{"formula": "Zn2GeSiN4", "sg": "I-42m", "case": "-3% uniaxial strain along [001], other dimensions held", "xc": "GW (G₀W₀@r2SCAN)", "computed energy gap [eV]": 3.64}
{"formula": "PtAg3", "sg": "Pm-3m", "case": "+2% uniaxial strain along [111]", "xc": "DFT-PBEsol", "volume [A^3/atom]": 16.2}
{"formula": "ordered In0.75Al0.25N", "sg": "#160", "xc": "PET-OMat-S (machine-learned potential)", "volume [A^3/atom]": 14.7}
{"formula": "InBiCl6", "sg": "P312", "xc": "BEEF-vdW", "elastic constant C33 [GPa]": 16.86, "elastic constant C44 [GPa]": 1.86, "ν_VRH": 0.330}
{"formula": "MgZrRuAg", "sg": "#99", "xc": "PET-OMat-S (machine-learned potential)", "volume [A^3/atom]": 18.3}
{"formula": "1T-TaSe2", "sg": "P-3m1", "xc": "rVV10", "electronic density of states near the Fermi level (within about 0.2 eV) [states/eV per atom]": 0.557, "avg. Fermi velocity v_F [10⁵ m/s]": 4.913}
{"formula": "ordered In0.5Ga0.25Al0.25P", "sg": "#156", "xc": "DFT-PBEsol", "volume [A^3/atom]": 22.8}
{"formula": "Ag2O", "sg": "#136", "xc": "MACE-MPA-0 (machine-learned potential)", "highest Gamma-point phonon wavenumber of the calculated cell [cm⁻¹]": 376.4}
{"formula": "ordered Al0.5In0.5Pt", "sg": "#25", "xc": "HISS", "volume [A^3/atom]": 18.1}
{"formula": "ordered Si0.5Ge0.5", "sg": "#186", "xc": "GFN1-xTB (tight binding)", "lowest ω_opt(Γ) (< 0 if imaginary) [cm⁻¹]": 53.31}
{"formula": "Mg3Cd3Se5Te", "sg": "P3m1", "case": "-0.8% uniaxial strain along [0001]", "xc": "DFT-PBEsol", "remark": "without LO-TO splitting", "highest phonon wavenumber at q = 0 (without LO–TO splitting) [cm⁻¹]": 304}
{"formula": "CuBSe2", "sg": "#122", "case": "on the lattice of CuBS2", "xc": "DFT-r2SCAN", "computed E_g^dir [eV]": 1.270}